{"formula": "gaseous YFCl2", "case": "name: dichlorofluoroyttrium", "xc": "B2GP-PLYP-D3(BJ)//ωB97X-D3(BJ)", "remark": "not checked against measurements", "vertical ionization energy [eV]": 11.44, "adiabatic ionization energy [eV]": 10.53, "vertical electron affinity [eV]": 1.22, "adiabatic electron affinity [eV]": 1.36, "anion vertical detachment energy [eV]": 1.56}
{"formula": "Nb(110) whose terrace holds 3.3 Cl atoms per nm²", "case": "etch step *NbOCl2 + *Cl → NbOCl3(g) (the Nb is an adatom, and takes Cl from the terrace), 1.23 nm² cell", "xc": "transition-state theory on r2SCAN+rVV10", "remark": "not checked against measurements; the products lie above the transition state; the saddle may be that of another motion", "log10 of the rate constant of crossing the barrier in s⁻¹ (from the start of the path, 25 °C)": 1.2, "log10 of the rate constant of crossing the barrier in s⁻¹ (from the start of the path, 250 °C)": 6.2, "log10 of the rate constant of crossing the barrier in s⁻¹ (from the start of the path, 600 °C)": 8.8}
{"formula": "amorphous In-Ga-Zn oxide (In:Ga:Zn = 1:2:1)", "case": "metal with the most spin at interstitial H (charge 0; with a neutral H atom or a hole on O)", "xc": "HSE06 on r2SCAN geometries", "remark": "a learned potential made the glass; the isotropic part lacks core polarization; such forms are almost never the stable ones; some sites aren't minima in HSE06; some sites ionize in HSE06", "isotropic ⁶⁷Zn hyperfine coupling (mean over 7 sites where that is Zn) [MHz]": -20.0, "isotropic ⁶⁷Zn hyperfine coupling (lowest of 7 sites where that is Zn) [MHz]": -46.0, "isotropic ⁶⁷Zn hyperfine coupling (highest of 7 sites where that is Zn) [MHz]": 35.0, "scatter (1σ) of the isotropic ⁶⁷Zn hyperfine coupling (over 7 sites where that is Zn) [MHz]": 28}
{"formula": "SrAg5", "sg": "P6/mmm", "case": "r2SCAN structure", "xc": "r²SCAN", "product ρλ of resistivity and mean free path (constant mean free path, along a) [×10⁻¹⁶ Ω m²]": 15.3, "product ρλ of resistivity and mean free path (constant mean free path, along c) [×10⁻¹⁶ Ω m²]": 8.19, "product ρλ of resistivity and mean free path (constant mean free path, from the conductivity's mean over directions) [×10⁻¹⁶ Ω m²]": 11.8}
{"formula": "a-HfO2 with an OH site density of 6.7 sites/nm²", "case": "reaction O-H* + HfCl4 → O-HfCl3* + HCl at a full inhibitor layer of butylamine (bound by BuNH2 + OH* → C4H10N* + H2O; 4.2 per nm²), 1.19 nm² cell", "xc": "rev-vdW-DF2//r2SCAN+rVV10", "remark": "not checked against measurements; one patch of a glass that a learned potential made", "reaction energy (from the separated reactants to the separated products) [eV]": -0.18}
{"formula": "reaction CO(g) → C(g) + O(g)", "xc": "B2GP-PLYP-D3(BJ)//ωB97X-D3(BJ)", "remark": "not checked against measurements", "bond dissociation energy at 0 K [eV]": 10.94}
{"formula": "TiN (100), bare", "case": "reaction [C4H9S]* + Ru(C6H6)(chd) → [C4H9S]Ru(C6H6)* + chd (Ru(C6H6)(chd) = (benzene)(1,3-cyclohexadiene)ruthenium) at a full inhibitor layer of butanethiol (bound by BuSH → C4H9S* + ½ H2; 5.6 per nm²), 1.78 nm² cell, gas at 10 Pa", "xc": "transition-state theory on rev-vdW-DF2//r2SCAN+rVV10", "remark": "not checked against measurements; from a constrained structure, not a true saddle; its electronic state is in doubt; the final products' energy is unknown; the reference layer relaxed to a lower form; with estimated vibrations", "log10 of the net rate per site in s⁻¹, ignoring competing reactions (150 °C)": -67.6, "log10 of the net rate per site in s⁻¹, ignoring competing reactions (250 °C)": -54.9, "log10 of the net rate per site in s⁻¹, ignoring competing reactions (350 °C)": -46.2}
{"formula": "Lu3Ir3Ga8", "sg": "Immm", "case": "r2SCAN structure, axes a < b < c", "xc": "r2SCAN + Boltzmann transport with a constant mean free path", "remark": "not checked against measurements", "transverse orbital magnetoresistance Δρ/ρ (averaged over three axes, with field times mean free path at 100 T nm) [%]": 3.4, "transverse orbital magnetoresistance Δρ/ρ (averaged over three axes, with field times mean free path at 1000 T nm) [%]": 89, "longitudinal orbital magnetoresistance Δρ/ρ (averaged over three axes, with field times mean free path at 100 T nm) [%]": 1.6, "longitudinal orbital magnetoresistance Δρ/ρ (averaged over three axes, with field times mean free path at 1000 T nm) [%]": 26}
{"formula": "extra molybdenum atom in organosilicate glass (SiCOH) in which every Si bears one methyl group", "case": "charge +1, mean over cells' lowest sites", "xc": "r²SCAN", "remark": "this method missed its lab check; the glass is a bond-switching model", "distance from Mo to its nearest atom [Å]": 1.86}
{"formula": "neutral loss of CO on electron ionization of gaseous Mo(CO)3(PH3) (products: Mo(CO)2(PH3)⁺ + CO + 2 e⁻)", "xc": "B2GP-PLYP-D3(BJ)//ωB97X-D3(BJ)", "remark": "not checked against measurements; a ground state's spin is unsure", "thermochemical threshold energy at 0 K [eV]": 9.32}
{"formula": "thermal ALD of Co on Co(0001) from Co(CO)3(NO), then HCOOH", "case": "doses: 10 Pa for 2 s then 100 Pa for 10 s, with 5 s purges", "xc": "a mean-field microkinetic model on rev-vdW-DF2 (worse than guessing on published processes)", "remark": "this model missed its lab check; may miss an oxide, with no Hubbard U; the model has no sink for the precursor's carbon, so any that stays limits growth; no growth of Co, with solid CoN (which is unstable to its elements at 300 °C, and so stands for an impure film) favoured; that may be false, as this functional puts deposition too far uphill", "net Co growth per cycle (100 °C) [atoms/nm²]": 0.00}
{"formula": "insertion reaction RhCl(CO)2 + SiH2 → Rh(SiH2Cl)(CO)2 in the gas phase", "xc": "collision theory for hard spheres 5 Å across", "remark": "not checked against measurements; no saddle was found, and the real rate may be far lower; may be far slower at low pressure", "log10 of an upper bound on the rate constant in cm³ molecule⁻¹ s⁻¹ (100 °C, high-pressure limit)": -9.4, "log10 of an upper bound on the rate constant in cm³ molecule⁻¹ s⁻¹ (200 °C, high-pressure limit)": -9.3, "log10 of an upper bound on the rate constant in cm³ molecule⁻¹ s⁻¹ (300 °C, high-pressure limit)": -9.3, "log10 of an upper bound on the rate constant in cm³ molecule⁻¹ s⁻¹ (400 °C, high-pressure limit)": -9.2}
{"formula": "a 6-atom W cluster on bare TiC(100)", "case": "unreacted with the surface", "xc": "RPBE", "remark": "the same calculation in r2SCAN+rVV10 missed its lab check", "energy of the heaped or upright form less the flat-lying form [eV]": 0.91}
{"formula": "NaCl-type GaN with 25% Mg and 12.5% Nb substitution on the cation sublattice", "case": "stress-free, one quasi-random Ga30Mg12Nb6N48 cell", "xc": "GGA-PBEsol", "remark": "the same calculation in r2SCAN+rVV10 missed its lab check", "energy relative to the wurtzite phase [meV per formula unit]": 356.7}
{"formula": "gaseous Co(O2CH)2⁺", "case": "triplet, cation of: bis(formato)cobalt", "xc": "ωB97X-D3(BJ)", "Hirshfeld charge on the Co atom [e]": 0.75, "Hirshfeld charge on each formato ligand [e]": 0.13, "Hirshfeld spin population on the Co atom": 2.02, "Hirshfeld spin population on each formato ligand": -0.01}
{"formula": "wurtzite AlN with 4.17% Be on the cation sublattice and 4.17% O on the anion sublattice", "case": "stress-free, one quasi-random Al46Be2N46O2 cell, uniform polarization reversal through the layered hexagonal structure", "xc": "GGA-PBEsol", "remark": "the same calculation in r2SCAN+rVV10 missed its lab check; real films switch at far lower fields", "intrinsic coercive field from the path's steepest slope (forward) [MV/cm]": 27.2, "intrinsic coercive field from the path's steepest slope (backward) [MV/cm]": 27.5}